[DFT (r2SCAN)] TiTaSi2 [R-3m, rhombohedral]: density of states within about 0.4 eV of the Fermi level = 0.518 states/eV per atom
[DFT-PBEsol] PdNiSi2 [Pmmn, orthorhombic]: bulk modulus = 176 GPa
[vdW-DF] beta-BiI [C2/m], Te substituting for I (site 2 of 2), 1 in 12 (remark: doubtful): net spin moment of the cell = 0.500 μB, largest spin moment on one atom = 0.238 μB
[PET-OMat-S (machine-learned potential)] Mo3Ru3Co [R3m, rhombohedral] (remark: without LO-TO splitting): highest zone-center phonon frequency = 218 cm-1
[DFT-PBE] TaN, (11-20) film, about 7 Å thick, with Nb for the outermost Ta: density of states within about 0.2 eV of the Fermi level = 0.512 states/eV per atom
[MACE-MPA-0 (machine-learned potential)] yttrium niobate(001) surface [P2/c, monoclinic], film 5.3 angstroms in thickness: surface energy = 0.7 J/m2
[optB88-vdW] NaCl-type rubidium bromide, neutral lithium in an interstitial position (Li_i), 32-atom host supercell (remark: doubtful: the moment doesn't fit the electron count, so bands are partly filled on this k-mesh): net spin moment of the cell = 0.565 μB, largest spin moment on one atom = 0.028 μB
[vdW-DF-cx] NaZnAs(100) surface [P4/nmm, tetragonal], film 4.1 angstroms in thickness (remark: doubtful: it includes the strain energy of another functional's geometry): surface energy = 0.7 J/m2
[DFT-PBEsol] tantalum, (111) thin film, ~10 Å thick: density of states within about 0.2 eV of the Fermi level = 1.159 states/eV per atom
[PET-OMat-S (machine-learned potential)] Pd2Ni3 [Immm]: bulk modulus = 181 GPa
[r2SCAN+D3(BJ)] Nb2O5 [Pmmn], (010) surface, 6.4 Å film: electron affinity = 3.8 eV; vs measured: Nb2O5 (phase not stated): electron affinity = 4.25 eV (from conduction band minimum versus vacuum)
[DFT-PBEsol] MgGa2GeN4 [I-4], neutral Mg-on-Ge antisite, 32-atom cell (remark: doubtful: the moment doesn't fit the electron count, so bands are partly filled on this k-mesh): net spin moment of the cell = 1.315 μB, largest spin moment on one atom = 0.178 μB
[DFT (r2SCAN)] Ga3InN4(010) surface [Cm, monoclinic], film 6.6 angstroms in thickness (remark: doubtful: it includes the strain energy of another functional's geometry): surface energy = 1.6 J/m2
[r2SCAN+rVV10] graphite (carbon) [P6_3/mmc, hexagonal], two-dimensional crystal, 5 monolayers: mean distance to the nearest neighbour = 1.418 Å, height between the outermost atoms = 13.41 Å, mean spacing of the layers = 3.352 Å
[DFT (r2SCAN)] Si2SnGe [P31m, trigonal]: volume = 24 Å³/atom
[DFT-PBEsol] Mg2Cd2Te3Se [C2, monoclinic]: volume = 32 Å³/atom
[DFT-PBEsol] protactinium diantimonide [P4/nmm, tetragonal]: formation energy = -0.5 eV/atom
[revPBE+D3(BJ)] Si3N4, (0001) film, about 7 Å thick: computed smallest direct gap = 1.848 eV
[HSE06@PBE] Ga4Te2SeS [Pm, monoclinic], two-dimensional crystal, 1L nanosheet (remark: doubtful): ionization energy = 5.9 eV
[r2SCAN+rVV10] In2SeS [Cm], sheet, 2 layers: electron affinity = 4.5 eV
[PET-MAD-S 1.6+D3(BJ) (machine-learned potential)] La6Ag2SiGeS14 [P3, trigonal]: formation energy = -1.9 eV/atom
[DFT-PBEsol] titanium dioxide [C222_1, orthorhombic], neutral titanium vacancy (V_Ti), 36-atom host supercell: net spin moment of the cell = 2 μB, largest spin moment on one atom = 0.499 μB
[PBE+D3(BJ)] rock salt sodium iodide(110) surface, film 4.5 angstroms in thickness: electron affinity = 2.3 eV; vs measured: NaI (Fm-3m): electron affinity = 1.5 eV
[DFT-PBEsol] Sr2ZrTiO6 [I4/m], neutral O vacancy (site 2 of 2), 40-atom cell, from the pure elements: formation energy = 6.2 eV